Simulation summary

Formula  Space group  Functional  ΔE_RPA (α-NaFeO2 type − this phase) [meV/atom]  Magnitude of the RPA total-energy difference relative to the α-NaFeO2-type phase [meV/atom]
chalcopyrite copper aluminum telluride  -  the RPA on a second structure type (on r²SCAN's orbitals)  254  254
chalcopyrite CdSnAs2  I-42d  the RPA on a second structure type (on r²SCAN's orbitals)  159  159
chalcopyrite silver indium telluride  -  the RPA on a second structure type (on r²SCAN's orbitals)  109  109